Calculated properties

Cd2MnI5Cl [Cm, #8] by HSE06 hybrid DFT → largest atomic spin magnetic moment 4.585 μ_B
ZrCuPdAl [F-43m, #216], on the lattice of ZrIrPdAl by HSE03 → calculated band gap 0.0 eV
Ag2Pt5 [I4/mmm, #139] by PET-MAD-S 1.6 (machine-learned potential) → wavenumber of the lowest-lying optical phonon at the Brillouin zone centre (negative if imaginary) 34.58 cm⁻¹
Pd2AgGa2 [P-3m1, #164] by DFT (PBEsol) → wavenumber of the lowest-lying optical phonon at the Brillouin zone centre (negative if imaginary) 82.49 cm⁻¹
VNi2Ag [P4/mmm, #123] by PET-OMat-S (machine-learned potential) → bulk modulus K 148 GPa
Mg4NiRh [Cmmm, #65] by DFT-LDA → formation energy from the elements -0.3 eV/atom
GaAsO4 [Cmmm] by HSE06 hybrid DFT (remark: doubtful: it includes the strain energy of another functional's geometry) → formation energy from the elements -1.5 eV/atom; vs observed: GaAsO4 (P3121): formation enthalpy -240.6 kcal/mol (298 K)
magnesium metaphosphate (MgP2O6) [C2/m, #12] by HSE06 hybrid DFT → average electron effective mass 0.46 m_0
TaNb5S6 [P-31m], +2% biaxial strain in the (0001) plane by DFT (PBEsol) (remark: without LO-TO splitting) → highest Γ-point phonon frequency 386 cm⁻¹
Bi2In2S5O [P1, #1], -2.25% biaxial strain in the (010) plane, other dimensions held by HSE06 hybrid DFT → calculated band gap 2.0 eV
Sr3In2As4 [C2/m, #12] by r2SCAN meta-GGA (remark: doubtful: it includes the strain energy of another functional's geometry) → formation energy from the elements -1.0 eV/atom
LaZn2Ge2 [P-3m1, #164] by HSE06 hybrid DFT → density of electronic states g(E) within roughly 0.2 eV on either side of the Fermi level 0.397 states/eV per atom
AlGa3P2Sb2 [C2, #5], -3% biaxial strain in the (100) plane, other dimensions held by DFT-LDA → strain energy per atom 22.81 meV atom⁻¹, average of the two in-plane principal stresses (tension taken as positive) -5.552 GPa
PbSiAs2 [I-42d, #122] by AM05 → formation energy from the elements 0.0 eV/atom
Ti6IrSb [Pm-3, #200] by HISS → volume 16 Å³/atom
In4BAs2PSb2 [Cm, #8] by mBEEF (remark: doubtful: it includes the strain energy of another functional's geometry) → formation energy from the elements -0.1 eV/atom